{"compound": "Se2 Sn1 Ta1", "space_group": "P6̄m2, #187", "system": "-2.25% uniaxial strain along [1-100], other dimensions held", "method": "HSE06", "remark": "without LO-TO splitting", "highest optical phonon frequency at Γ [cm^-1]": 295}
{"compound": "Al1 As2 Ga3 N2", "space_group": "R3m, #160", "system": "on the lattice of Ga3AlN2P2", "method": "r2SCAN+rVV10", "near-Fermi-level density of states (DOS, window half-width ≈ 0.2 eV) [states/eV per atom]": 0.096}
{"compound": "RbNa2Bi", "space_group": "Fm-3m", "method": "PBEsol", "remark": "without LO-TO splitting", "highest optical phonon frequency at Γ [cm^-1]": 128}
{"compound": "Mg1 Pd1 Pt1 Zr1", "space_group": "F4̄3m, #216", "method": "HSE06", "volume [A^3/atom]": 17}